First-principles data

With rev-vdW-DF2, we obtain for the reaction C2H5* + O* → C2H4* + OH* on Ru(10-15) (remark: not checked against measurements) a reaction energy at infinite separation of the adsorbed species of -0.14 eV.

With rev-vdW-DF2, we obtain for the surface step HI* + Cl* → HCl* + I* on an Mo(110) slab carrying 8.9 preadsorbed Cl atoms per nm² (surface cell area 1.12 nm²) (remark: not checked against measurements; the layer rearranges into a higher form than its reference, and a lower one may exist) a reaction energy at infinite separation of the adsorbed species of -0.11 eV.

With HSE06-D3(BJ)//r²SCAN+rVV10, we obtain for the reaction OH* + imidazole → N2C3H3* + H2O on a-SiO2 slab with 4.1 surface OH per nm² (1.45 nm² supercell) (remark: not checked against measurements; one patch of a glass that a learned potential made; the reference surface relaxed to a lower form; the slab has a lower form) a final-state energy with products adsorbed, relative to reactants at infinite separation of 0.52 eV, an E(separated products) − E(separated reactants) of 0.74 eV, a reaction energy from the separated reactants to the separated products, with the surface annealed of 0.52 eV and a product desorption energy of 0.22 eV.